Calculated properties

| compound | case | method | remark | result |
|---|---|---|---|---|
| HCOO-covered Rh(211) | surface cell area 1.07 nm² | optB88-vdW//rev-vdW-DF2 | - | ΔEf per adsorbate at θ = 0.9 nm⁻² (ref. H2O(g), CH4(g), H2(g)) 0.56 eV; ΔEf per adsorbate at θ = 2.8 nm⁻² (ref. H2O(g), CH4(g), H2(g)) 0.58 eV; ΔEf per adsorbate at θ = 3.7 nm⁻² (ref. H2O(g), CH4(g), H2(g)) 0.66 eV; ΔEf per adsorbate at θ = 4.7 nm⁻² (ref. H2O(g), CH4(g), H2(g)) 0.71 eV; ΔEf per adsorbate at θ = 5.6 nm⁻² (ref. H2O(g), CH4(g), H2(g)) 0.74 eV; ΔEf per adsorbate at θ = 6.6 nm⁻² (ref. H2O(g), CH4(g), H2(g)) 0.93 eV |
| gaseous SeMe(SH) | name: methyl(sulfanyl)selenium | PBE0-D3(BJ)//ωB97X-D3(BJ) | not checked against measurements | first vertical ionization energy 8.81 eV; adiabatic ionization energy 8.14 eV; AEA 0.67 eV; vertical detachment energy of the anion 1.99 eV |
| second transition state for Sn–O bond cleavage in Sn(OH)3-OSn(OH)3 (SnO2 cluster model) by H2SO4 in aqueous solution | 3 further explicit waters, etchant at 1 mol/L, its parts already together, a path on which the metal first binds the new group; at this point: H transfer | B3LYP-D4/C-PCM | - | Sn–O_LG distance (LG: leaving group) 2.417 angstrom; magnitude of the unstable-mode frequency 711 cm⁻¹ |
| silicon nitride | struck Si lattice atom, β-Si3N4 crystal structure, CN = 4 (N), 182-atom box at 0 K, knocked ca. 3° off [10-10], 51° from a direct hit on a bonded neighbour, Si atom 2.8 Å downrange at a lateral offset of 1.1 Å | r2SCAN molecular dynamics | - | maximum excursion d_max of the primary knock-on atom (PKA) following a recoil of 32.6 eV 2.92 angstrom; maximum excursion d_max of the primary knock-on atom (PKA) following a recoil of 35.7 eV 3.32 angstrom |